Computed values

Q: What does r2SCAN+rVV10 give for NaGaSb2 (P42/mnm)?
A: The ρ_calc is 4.55 g/cc, the ΔE vs. competing phases is 79 meV/atom and the E_coh per atom is 2.68 eV per atom.

Task: estimate the r2SCAN result for MnFeNiSi (F-43m).
Answer: ρ_calc 7.36 g/cc, ΔE vs. competing phases 44 meV/atom, E_coh per atom 4.66 eV per atom and total density of states (TDOS) at EF 0.30 per eV per atom

Task: estimate the r2SCAN+rVV10 result for Ca7Mg2Sb2Te6 (R-3m).
Answer: ρ_calc 4.16 g/cc, ΔE vs. competing phases 198 meV/atom and E_coh per atom 3.76 eV per atom

Task: estimate the r2SCAN result for HfTaNbC3 (Imm2).
Answer: ρ_calc 11.69 g/cc, ΔE vs. competing phases 10 meV/atom, E_coh per atom 8.09 eV per atom and total density of states (TDOS) at EF 0.28 per eV per atom

Task: estimate the r2SCAN+rVV10 result for In2Zr5Te8 (C2/m).
Answer: ρ_calc 6.55 g/cc, ΔE vs. competing phases 174 meV/atom, E_coh per atom 4.45 eV per atom and total density of states (TDOS) at EF 0.40 per eV per atom

Q: What does r2SCAN give for Ru2NbSn (I4/mmm)?
A: The ρ_calc is 10.71 g/cc, the ΔE vs. competing phases is 21 meV/atom, the E_coh per atom is 5.89 eV per atom and the total density of states (TDOS) at EF is 0.42 per eV per atom.

Task: estimate the r2SCAN result for Na2CaGeO4 (Pmn21).
Answer: ρ_calc 3.12 g/cc, ΔE vs. competing phases 33 meV/atom and E_coh per atom 4.68 eV per atom

Q: What does r2SCAN give for VFe2Co3Pd6 (P4/mmm)?
A: The ρ_calc is 10.16 g/cc, the ΔE vs. competing phases is 65 meV/atom, the E_coh per atom is 4.53 eV per atom and the total density of states (TDOS) at EF is 0.87 per eV per atom.

Task: estimate the r2SCAN result for KSc2Ti6C8 (Cmmm).
Answer: ρ_calc 3.54 g/cc, ΔE vs. competing phases 218 meV/atom, E_coh per atom 6.37 eV per atom and total density of states (TDOS) at EF 0.15 per eV per atom

Q: What does r2SCAN give for D019 WCo3 (P63/mmc)?
A: The ρ_calc is 13.02 g/cc, the E_coh per atom is 5.45 eV per atom and the total density of states (TDOS) at EF is 0.673 per eV per atom.

Task: estimate the r2SCAN result for Ba2Hf3O8 (C2/m).
Answer: ρ_calc 7.31 g/cc, ΔE vs. competing phases 104 meV/atom and E_coh per atom 7.11 eV per atom

Task: estimate the PBEsol result for ZrTi4N5 (I4/m).
Answer: ρ_calc 5.95 g/cc, ΔE vs. competing phases 47 meV/atom and total density of states (TDOS) at EF 0.42 per eV per atom

Q: What does r2SCAN give for Ta3Nb2C5 (I4/mmm)?
A: The ρ_calc is 11.73 g/cc, the ΔE vs. competing phases is 16 meV/atom, the E_coh per atom is 8.15 eV per atom and the total density of states (TDOS) at EF is 0.31 per eV per atom.

Q: What does r2SCAN give for Bi2Ge4O11 (P42/m)?
A: The ρ_calc is 4.81 g/cc, the ΔE vs. competing phases is 118 meV/atom and the E_coh per atom is 4.60 eV per atom.

Q: What does r2SCAN+rVV10 give for RaSmCdPSe2 (Pnma)?
A: The ρ_calc is 6.65 g/cc and the ΔE vs. competing phases is 140 meV/atom.

Q: What does r2SCAN give for BAs (P63mc)?
A: The ρ_calc is 5.21 g/cc, the ΔE vs. competing phases is 22 meV/atom and the E_coh per atom is 4.63 eV per atom.
Measurements on BAs (zincblende, F-43m) find a density of 5.22 g/cm³ (300 K).